Simulation summary

| crystal | symmetry | case | theory | RPBE reaction energy for formation from the competing phases [meV per atom] |
|---|---|---|---|---|
| Zr2CuSb3 | P-4m2, no. 115 | compare: mixture | RPBE against the same mixture relaxed again | 48 |
| In6WO12 | R-3, no. 148 | compare: mixture | RPBE against the same mixture relaxed again | 67 |